Computed values

With PBEsol on r²SCAN+rVV10 geometries, we obtain for an unsupported 6-cation-layer (001) slab cleaved from ferroelectric o-Hf0.5Zr0.5O2 (Pca21) (polar axis c, Hf and Zr in alternate planes, 1×2 cell, with 2 × (OH⁻ added on the positive face and H⁺ added on the negative face), doped with 1 Ce for Hf per 53 Å² cell, dopants in the outermost cation layer at the polarization's positive face) (remark: not checked against measurements; sensitive to the arrangement of H) a change on doping in the vacuum-level step (polarization's positive face minus polarization's negative face) of 0.05 eV.

With optB86b-vdW on r²SCAN geometries, we obtain for Pd migration by the vacancy mechanism in TiSi2 (Cmcm) (on Ti's site, paired with a vacancy of Ti, axes a < c < b) (remark: the same calculation in r2SCAN missed its lab check) an activation energy of diffusion at a fixed vacancy concentration of 3.75 eV.

Calculations on interstitial N at the perfect basal screw dislocation in hexagonal GaN (P6_3mc, #186) (Burgers vector 1/3⟨11-20⟩, line along ⟨11-20⟩, core structure: shuffle set, in the middle of a six-membered ring, one defect per 12.7 Å of line) with r2SCAN meta-GGA yield a distance of its best site from the core's centre (charge 0) of 1.3 Å and an excess Voronoi volume of its best site in the clean core (charge 0) of 2.0 %.

With r2SCAN meta-GGA, we obtain for an O atom (bonded to 1 Ga and 2 Zn; 3.97 Å from the defect) at interstitial H (charge +1; as a hydroxyl; nearest metals Zn at 2.4 Å, Ga at 2.4 Å, Zn at 2.4 Å, Ga at 2.6 Å and Zn at 3.0 Å) in amorphous Ga-Zn mixed oxide with a molar Ga-to-Zn ratio of 1:1 (remark: such values missed their lab check; a learned potential made the glass) a quadrupole coupling C_Q of ¹⁷O of 5.06 MHz and a field-gradient asymmetry η of 0.11.